Calculated properties

HSE06 hybrid DFT predicts that the Sr–vacancy complex (SrHf–VO) in HZO (Pc) (polar orthorhombic phase, Hf and Zr in alternate (001) planes, charge -1, spin 1/2, on the O site with 2 Hf and 1 Zr at a mean 2.11 Å, about C1 symmetry, nucleus: O with 2 Hf at 2.12 to 2.24 Å and 2 Zr at 2.15 to 2.21 Å, 2.21 Å from the atom with the most spin) has an atomic p spin population ρ_p (PAW sphere) of 0.006 electrons.